When KNaTeO3·3H2O (P31c) is calculated with r2SCAN, the optical dielectric constant is 2.62, the ionic dielectric constant is 3.09, the refr. index is 1.62, the double refraction is 0.041, the electronic zero-frequency reflectivity R(0) is 0.056 and the electronic polarizability αe is 13.6 Å³ per formula unit. We ran r2SCAN+rVV10 on LaZnSbS (R-3m) and found that its phonon free energy Fph(50 K) is 25 meV atom⁻¹, its phonon free energy Fph(100 K) is 19 meV atom⁻¹, its phonon free energy Fph(200 K) is -5 meV atom⁻¹, its phonon free energy Fph(298 K) is -40 meV atom⁻¹, its phonon free energy Fph(600 K) is -192 meV atom⁻¹ and its phonon free energy Fph(1000 K) is -453 meV atom⁻¹. We ran r2SCAN on ZnIn2SnP4 (I-42m) (remark: signs depend on the cell's orientation) and found that its SHG coefficient d14 is 81.3 pm/V. We ran r2SCAN on LaRhGe2 (Cmcm) and found that its free-carrier plasma frequency is 4.6 eV, its RMS Fermi speed is 0.62 ×10⁶ m/s, its ω_log is 12 meV, its coupling-weighted RMS phonon energy is 15 meV, its electron-phonon coupling constant λ times mean square phonon energy is 130 meV² and its phonon energy at which the cumulative electron-phonon coupling λ(ω) reaches half its total is 12 meV.